First-principles data

CHCF* → CCF* + H* on Ir(100) by harmonic transition-state theory on r²SCAN+rVV10//rev-vdW-DF2 (remark: the same calculation in rev-vdW-DF2 missed its lab check on barriers) -> base-10 logarithm of the forward reaction rate constant in s⁻¹ at 200 °C 2.1, base-10 logarithm of the forward reaction rate constant in s⁻¹ at 300 °C 4.1, base-10 logarithm of the forward reaction rate constant in s⁻¹ at 400 °C 5.5, log10 of the reverse rate constant in s⁻¹ at 300 °C, per site at unit coverages 6.2, common logarithm of the reaction probability per molecule striking the surface from the gas at 300 °C 0.0
Cl-terminated Si₀.₅Ge₀.₅(100)-(2×1) with one Cl per dimer atom, etch step (*Ge)(*Si)GeCl2 + HCl(g) → (*Ge)GeCl3 + *SiH (HCl breaking the Ge-Si back bond; once the site has reacted with 1 HCl), at the Ge initially bonded to Cl at 2.17 and 2.18 Å, Si at 2.41 Å and Ge at 2.45 Å, breaking its 2.41 Å bond, 1.22 nm² cell by rev-vdW-DF2//r²SCAN+rVV10 (remark: not checked against measurements; includes the strain of a crowded layer; one random arrangement of the alloy) -> adsorption energy E_ads before reaction (negative = exothermic) -0.19 eV, energy of reaction (infinitely separated reactants to product) -0.39 eV
the reaction Mo(CH2CHCH2)Cp(CO)2* → Mo(CH2CHCH2)(CO)2* + (Cp)* on Mo(110) precovered with 4.6 O per nm², 1.75 nm² cell by rev-vdW-DF2 (remark: this method missed its lab check on clean surfaces' barriers; the barrier may be too high, as the path starts above the reactants' lowest state; DFT didn't follow the whole path; the clean surface's value is doubtful) -> change in apparent activation energy relative to the clean surface, both measured from the gas phase 1.18 eV
amorphous GeSe2, reaction Ge-Se + NH3 → Ge-NH2 + H-Se of one molecule with one Ge-Se bond, at one 2.37 Å bond picked for a low transition state, with the attacked Ge bonded to 4 Se, and the leaving Se to 2 Ge at an angle of 101° to the bond by PBE0-D3(BJ) on r²SCAN+rVV10 geometries (remark: the same calculation in r2SCAN+rVV10 missed its lab check on reaction energies; a learned potential made the glass) -> overall reaction energy from the free gas molecule and guest-free glass to the product (negative if downhill) 0.20 eV
In-Ga-Zn oxide (amorphous, 1:4:1 metal atomic ratio), O atom (neighbours Ga at 1.84 Å (which has 3 O), Ga at 2.11 Å (4 O), Ga at 2.16 Å (6 O), Ga at 2.19 Å (5 O); 2.23 Å from the defect) at an O vacancy holding one H (charge -1; as H on metal; the missing O was bonded to 1 In and 3 Ga; nearest metals Ga at 1.8 Å, Ga at 2.0 Å, In at 2.5 Å, Ga at 2.5 Å and Ga at 3.1 Å) by LAK ΔSCF on r²SCAN geometries (remark: not checked against measurements; a learned potential made the glass; metals trap two of the electrons, and in HSE06 such forms are almost never as stable as charge +1; without the cell's charged background, about 0.2 eV higher per unit of positive charge) -> ΔBE(O 1s) relative to the O mean in the defect-free film -0.59 eV
tetragonal lead titanate, Ca_Ti defect, chemical potentials referenced to the elemental phases by HSE06 hybrid DFT (remark: a hybrid suits this metal reservoir poorly; not checked against measurements) -> defect formation energy at mid-gap 2.78 eV, q minimizing the formation energy E_f(q) at EF = Eg/2 above the VBM -2 e, energy of formation for net charge 0 with the electron chemical potential at the VBM 5.26 eV, energy of formation for net charge -2 with the electron chemical potential at the VBM 5.89 eV
gallium arsenide (GaAs), Irᵢ defect, most favourable atomic arrangement for each defect charge by r2SCAN meta-GGA -> acceptor ionization energy (0/-) 0.80 eV, pressure coefficient of the (0/-1) transition level relative to the valence band maximum -2 meV/GPa, d[EC − ε(0/-1)]/dP 113 meV/GPa
layered hexagonal (held flat) GaN with Mg on 8.33% of the cation sites and Zr on 8.33% of the cation sites, clamped to the wurtzite phase's (0001) plane at 0% biaxial strain, one quasi-random Ga40Mg4Zr4N48 cell by DFT (PBEsol) (remark: not checked against measurements) -> a 3.237 Å, unit-cell edge c 4.978 Å
La on Hf's site near the interface of amorphous HfO2 on amorphous InGaZn4O7, 0.8 Å into the amorphous HfO2 from interface 1, at a site bonded to 5 O by TASK (remark: one site in one model; shallow levels aren't counted) -> stable charge state q at EF = EV (amorphous InGaZn₄O₇) 1 e, charge state of lowest formation energy at the conduction band minimum of amorphous InGaZn₄O₇ -1 e
pyridine adsorbed on bare tetragonal W2N(001), of the β-Mo2N type, coverage 0.68 per nm², intact by r²SCAN+rVV10 (remark: this method missed its lab check; the surface is metastable, as it has a lower form) -> energy of adsorption, negative when adsorption is favorable -3.91 eV
*CHC(O)CHCO + *O → *CC(O)CHCO + *OH on Rh(100) by rev-vdW-DF2 (remark: not checked against measurements) -> reaction energy E_rxn, non-interacting separate adsorbates 0.01 eV
gas-phase ligand exchange CpNi(allyl) + BCl₃ → CpNiCl + BCl₂CH₂CHCH₂ by transition-state theory with Eckart tunneling on ωB97M-V//ωB97X-D3(BJ) (remark: not checked against measurements; spin-contaminated; needs a change of spin, so may be far slower) -> log10(k∞/cm³ molecule⁻¹ s⁻¹) at 100 °C on the singlet surface -20.0, log10(k∞/cm³ molecule⁻¹ s⁻¹) at 200 °C on the singlet surface -18.9, log10(k∞/cm³ molecule⁻¹ s⁻¹) at 300 °C on the singlet surface -18.3, log10(k∞/cm³ molecule⁻¹ s⁻¹) at 400 °C on the singlet surface -17.7
amorphous In-Ga-O with In:Ga = 2:1, O atom (bonded to 4 In at 2.13 to 2.27 Å), defect-free, melt-quenched sample 3 by r²SCAN with semicore states (remark: such values missed their lab check; a learned potential made the glass; the sign means little, as η is near 1) -> ¹⁷O QCC (C_Q) 2.80 MHz
hafnium diboride (HfB₂) (space group P6/mmm), vacancy-mediated migration of Ir, substituting for Hf, as a complex with a vacant Hf site by r2SCAN meta-GGA (remark: this method missed its lab check; may not be converged with the cell's size) -> Ea for diffusion at constant cv 4.47 eV
RuO₄ adsorbate on bixbyite In₂O₃(111) bearing 3.4 bridging F per nm² from fluorination, molecular adsorbate, areal density 0.56 nm⁻² by r²SCAN+rVV10 -> net Bader charge of the adsorbate -0.11 e, ΔE_vac on adsorption -0.03 eV
α-cristobalite SiO₂(101) with 4.9 single Si-OH groups per nm², reaction O-InMe(dmp)* + O3 → O-In(dmp)(OOOMe)* (oxidant's insertion; following O-H* + InMe2(dmp) → O-InMe(dmp)* + CH4; the grafted In is bonded to one O of the surface; dmp = 3-dimethylaminopropyl), in-plane supercell area 1.63 nm² by r²SCAN+rVV10 (remark: not checked against measurements; an electron probably moves on adsorption; the surface has already gained unpaired spins) -> E_ads before reaction (negative = bound) -0.81 eV
the reaction TaCp(CO)2* → Ta(CO)2* + (Cp)* on N-terminated ε-TaN(10-11) by RPBE//rev-vdW-DF2 (remark: this method puts whole depositions too far uphill; a pose with a barely broken bond is lower) -> reaction energy E_rxn, non-interacting separate adsorbates 0.74 eV
In-Ga-Zn oxide (amorphous, 3:2:1 metal atomic ratio), O atom (bonded to 1 In, 1 Ga and 1 Zn; 3.19 Å from the defect) at an O vacancy (charge +2; the missing O was bonded to 1 In, 1 Ga and 2 Zn; nearest metals In at 2.2 Å, Zn at 2.3 Å, Ga at 2.5 Å, Zn at 2.6 Å and In at 3.6 Å) by HSE06 on r²SCAN geometries (remark: such values missed their lab check; a learned potential made the glass; includes a lasting rearrangement of the glass; the sign means little, as η is near 1) -> ¹⁷O QCC (C_Q) 5.01 MHz
amorphous Ga-Zn oxide (Ga:Zn = 5:1), mean spectrum of 8 random O atoms, defect-free, quenched sample 5, 1 eV broadening, energy scale calibrated to ZnO's measured peak by LAK with a full core hole on r²SCAN geometries (remark: not checked against measurements; a learned potential made the glass) -> oxygen K-shell absorption cross-section σ at the spectrum's only peak 1.05 Mb
the reaction C2H6* → 2 CH3* on Mo/Si-terminated tetragonal MoSi2(110) by harmonic transition-state theory on rev-vdW-DF2 (remark: this method missed its lab check on barriers) -> base-10 logarithm of the forward reaction rate constant in s⁻¹ at 200 °C -14.9, base-10 logarithm of the forward reaction rate constant in s⁻¹ at 300 °C -10.2, base-10 logarithm of the forward reaction rate constant in s⁻¹ at 400 °C -6.9, log10 of the reverse rate constant in s⁻¹ at 300 °C, per site at unit coverages -5.3, common logarithm of the reaction probability per molecule striking the surface from the gas at 300 °C -21.9
β-silicon nitride (space group P6₃/m), (C_Si–Ge_Si) defect complex, most favourable atomic arrangement for each defect charge by r2SCAN meta-GGA (remark: not checked against measurements) -> V_rel (q = 0) -6.9 Å3, slope of the defect formation energy versus biaxial strain in the (001) plane (tensile positive) for charge state 0 168 meV/%, dE_f/dε for uniaxial stress ∥ [100] (ε > 0 in tension, q = 0, min. over orientations) 34 meV/%, maximum ∂E_form/∂ε over orientations, uniaxial tension along [100] with lateral relaxation, charge state 0 61 meV/%
a-GeS₂, reaction Ge-S + HBr → Ge-Br + H-S of one molecule with one Ge-S bond, for cleavage of one 2.35 Å bond selected for a low transition-state energy, where the attacked Ge has 2 S neighbors and the departing S has 2 Ge neighbors, with an Ge–S–Ge angle of 83° by PBE0-D3(BJ) on r²SCAN+rVV10 geometries (remark: barely checked against measurements; a learned potential made the glass; probably about 0.2 eV too low, to judge by coupled cluster on molecules) -> TS energy (relative to the isolated molecule and bare glass) -0.24 eV
zinc oxide (ZnO), (Ag_Zn–V_Zn) defect complex, most favourable atomic arrangement for each defect charge by HSE06 hybrid DFT (remark: not checked against measurements) -> Fermi level above EV at which the stable charge state changes between -1 and -2, for a hydrostatic volume change of -1.5% 1.265 eV, Fermi level above EV at which the stable charge state changes between -1 and -2, for a hydrostatic volume change of +1.5% 1.161 eV, ε(-1/-2) − E_VBM at -2% biaxial (001) strain 1.289 eV, ε(-1/-2) − E_VBM at +2% biaxial (001) strain 1.140 eV, (-1/-2) charge transition level above the VBM at -1% strain under uniaxial stress along [100], most favorable defect orientation 1.215 eV, (-1/-2) charge transition level above the VBM at +1% strain under uniaxial stress along [100], most favorable defect orientation 1.203 eV
Nb3Al (space group Pm-3n), free-standing 1.24 nm thick (100) film, 9 atomic layers, both faces Al/Nb-terminated, 300 K, current along the less conductive in-plane <100> axis by r2SCAN meta-GGA (remark: not checked against measurements; magnetic here, unlike the bulk, perhaps spuriously; functionals differ widely on its moments) -> width-normalised ballistic conductance for a chemical potential shift of -0.2 eV 7.65 G₀/nm, width-normalised ballistic conductance for a chemical potential shift of -0.1 eV 8.62 G₀/nm, width-normalised ballistic conductance for a chemical potential shift of +0.1 eV 7.93 G₀/nm, width-normalised ballistic conductance for a chemical potential shift of +0.2 eV 8.43 G₀/nm